Compound  Space group  Theory  Result
orthorhombic Sc(AsF6)F2  Pmn21, orthorhombic  r2SCAN+rVV10  mass per unit volume 2.95 g/cc; energy relative to the most stable decomposition products 6 meV/atom; cohesive energy Ec 4.49 eV atom⁻¹
monoclinic MnCr5N3  Cm, monoclinic  r²SCAN  mass per unit volume 6.29 g/cc; cohesive energy Ec 4.33 eV atom⁻¹; DOS at EF 0.411 per eV per atom
tetragonal TiAu6  P4/n, tetragonal  r²SCAN  mass per unit volume 17.01 g/cc; energy relative to the most stable decomposition products 8 meV/atom; cohesive energy Ec 3.81 eV atom⁻¹; DOS at EF 0.34 per eV per atom
Ta2MoN5  C2  r²SCAN  mass per unit volume 8.82 g/cc; energy relative to the most stable decomposition products 103 meV/atom; cohesive energy Ec 6.60 eV atom⁻¹
Co7Ge  Cmce  r²SCAN  mass per unit volume 9.02 g/cc; cohesive energy Ec 4.58 eV atom⁻¹; DOS at EF 0.778 per eV per atom
Ti3AuSb5  P4/mbm  r2SCAN+rVV10  mass per unit volume 8.32 g/cc; energy relative to the most stable decomposition products 128 meV/atom; cohesive energy Ec 3.95 eV atom⁻¹; DOS at EF 0.46 per eV per atom
tetragonal Cu6Co2Al5Se12  P-4m2, tetragonal  GGA-PBEsol  mass per unit volume 5.21 g/cc; energy relative to the most stable decomposition products 58 meV/atom; DOS at EF 0.17 per eV per atom
trigonal Ga2AlB3  P-3, trigonal  r²SCAN  mass per unit volume 4.64 g/cc; energy relative to the most stable decomposition products 101 meV/atom; cohesive energy Ec 4.58 eV atom⁻¹; DOS at EF 0.21 per eV per atom
tetragonal KCo2S2  I4/mmm, tetragonal  r²SCAN  mass per unit volume 3.98 g/cc; cohesive energy Ec 3.96 eV atom⁻¹; DOS at EF 0.37 per eV per atom
orthorhombic Ba2CoS3  Pnma, orthorhombic  r²SCAN  mass per unit volume 4.50 g/cc; cohesive energy Ec 4.73 eV atom⁻¹
tetragonal YAg3PdO4  P4/nmm, tetragonal  r²SCAN  mass per unit volume 6.78 g/cc; energy relative to the most stable decomposition products 324 meV/atom; cohesive energy Ec 4.15 eV atom⁻¹; DOS at EF 0.23 per eV per atom
orthorhombic Ag3Ge2  Pmma, orthorhombic  r²SCAN  mass per unit volume 7.92 g/cc; energy relative to the most stable decomposition products 43 meV/atom; cohesive energy Ec 3.23 eV atom⁻¹; DOS at EF 0.21 per eV per atom